{"compound": "C40 TiSi₂", "system": "Cd-for-Si substitution, 5.56% Cd doping", "method": "r²SCAN", "lattice constant a [Å]": 4.749, "lattice constant c [Å]": 6.617, "mean distance from the doped site to its 10 nearest neighbours [Å]": 2.759, "change in volume per atom [%]": 2.773}
{"compound": "AuCu", "space_group": "I41/amd", "system": "(001) surface, 12.0 Å film", "method": "HSE", "remark": "doubtful", "density of states within about 0.2 eV of the Fermi level [states/eV per atom]": 0.273}
{"compound": "Mg2MnSe3", "space_group": "Imm2", "system": "(100) surface, 4.2 Å film", "method": "PBEsol+SOC", "remark": "not the ground state; doubtful: it includes the strain energy of another functional's geometry", "surface energy [J/m²]": 0.42}
{"compound": "orthorhombic ordered Ge₀.₁₈₇₅Si₀.₈₁₂₅", "space_group": "Pmm2", "system": "neutral vacancy on the Si sublattice (site 9 of 9), 32-atom simulation cell, Ge-rich chemical potentials", "method": "GGA-PBEsol", "formation energy [eV]": 2.95}
{"compound": "hexagonal Sr₂NiCuP₂", "space_group": "P6̄m2", "method": "PBEsol+DMFT", "largest lasting moment of a d shell in the paramagnet [μB]": 0.172, "largest instantaneous moment of a d shell [μB]": 0.956, "mass enhancement of the quasiparticles": 1.387}
{"compound": "orthorhombic Ni₃P", "space_group": "Cmcm", "system": "(001)-oriented surface, slab thickness = 13.1 Å", "method": "HISS", "work function [eV]": 4.22}
{"compound": "monoclinic W₅Mo", "space_group": "C2/m", "system": "(100)-oriented surface, slab thickness = 4.7 Å", "method": "optB88-vdW", "calculated band gap [eV]": 0.00}
{"compound": "rhombohedral Pd₅In", "space_group": "R32", "system": "Au-for-Pd substitution (next to 2 In and 10 Pd), 1 of 20 replaced", "method": "r²SCAN+rVV10", "substitution energy [eV]": -0.09}
{"compound": "SnGe3O6", "space_group": "R3", "method": "rev-vdW-DF2", "formation energy [eV per atom]": -1.56}
{"compound": "orthorhombic Ru₃PtCu₂Al₂", "space_group": "Fmmm", "method": "r²SCAN", "density [g/cm³]": 10.76, "mean distance to the nearest neighbour [Å]": 2.571, "lattice constant a [Å]": 5.952, "lattice constant b [Å]": 8.385, "lattice constant c [Å]": 8.399, "mean distance from Pt to its 12 nearest neighbours [Å]": 2.704}
{"compound": "A15 Nb₃Ir", "method": "AM05", "density of states within about 0.4 eV of the Fermi level [states/eV per atom]": 0.772}
{"compound": "TiW₂Mn", "system": "(110) slab, ~9 Å thick, outermost Ti replaced by Hf", "method": "r²SCAN", "density of states within about 0.2 eV of the Fermi level [states/eV per atom]": 0.772, "spin polarisation near the Fermi level [%]": -14.11, "largest spin moment on one atom [μB]": 2.825}
{"compound": "TiCu4ZnAl2", "space_group": "P4/mmm", "system": "neutral Al vacancy (next to 8 Cu and 4 Ti), 32-atom cell, from the pure elements", "method": "vdW-DF2", "remark": "doubtful: it includes the strain energy of another functional's geometry", "formation energy [eV]": 1.61}
{"compound": "tetragonal Ta₂WTiC₄", "space_group": "I4̄m2", "method": "GGA-PBEsol", "density of states within about 0.2 eV of the Fermi level [states/eV per atom]": 0.347, "shear modulus (Hill average) [GPa]": 232.2, "Young's modulus (Hill average) [GPa]": 567.4, "elastic constant C11 [GPa]": 766.0, "elastic constant C12 [GPa]": 124.4, "elastic constant C13 [GPa]": 126.0}
{"compound": "monoclinic Sr₂CaYMg₈Pt₄", "space_group": "Cm", "method": "rev-vdW-DF2", "remark": "doubtful: it includes the strain energy of another functional's geometry", "formation energy [eV per atom]": -0.60}
{"compound": "monoclinic Mg₈Rh₂Au", "space_group": "C2/m", "system": "(001)-oriented surface, slab thickness = 12.4 Å", "method": "r²SCAN", "mean distance to the nearest neighbour [Å]": 2.641, "distance between the film's outermost nuclei [Å]": 12.79, "shortest distance between two atoms [Å]": 2.463}
{"compound": "monoclinic Mn₇FePd₆Ni₂", "space_group": "C2", "method": "r²SCAN", "remark": "not the ground state; doubtful: it relaxed to a cell whose proportions differ from the given one's by over 8%", "volume [Å³ per atom]": 14.3}
{"compound": "cubic Sr₃Nb₄O₁₂", "space_group": "Im3̄", "system": "neutral vacancy on the Sr sublattice, 38 atoms per supercell", "method": "GGA-PBEsol", "density of states within about 0.4 eV of the Fermi level [states/eV per atom]": 0.148}
{"compound": "tetragonal Mg₂La₂Sb₂N", "space_group": "I4/mmm", "system": "(001)-oriented surface, slab thickness = 8.0 Å", "method": "PET-OMAD-S (machine-learned potential)", "surface energy [J/m²]": 0.29}
{"compound": "cubic Cu₇Al", "space_group": "Fm3̄m", "system": "neutral H at an interstitial site, 32 atoms per supercell", "method": "r²SCAN", "largest shift of a host atom [Å]": 0.042}
{"compound": "orthorhombic ordered Mg₀.₅Cd₀.₅Te", "space_group": "Pmn2₁", "system": "(110)-oriented surface, slab thickness = 11.9 Å", "method": "HISS", "electron affinity [eV]": 3.41}
{"compound": "MgCd5Se6", "space_group": "R3", "method": "r²SCAN", "lattice constant a [Å]": 7.481, "lattice constant c [Å]": 21.13}
{"compound": "hexagonal Ni₃AgIn₂", "space_group": "P6̄m2", "method": "HISS", "density of states within about 0.4 eV of the Fermi level [states/eV per atom]": 0.378}
{"compound": "tetragonal Sr₂Ag₄SbAs₃", "space_group": "P4̄m2", "system": "neutral native Sb interstitial, 30 atoms per supercell", "method": "GGA-PBEsol", "density of states within about 0.4 eV of the Fermi level [states/eV per atom]": 0.252}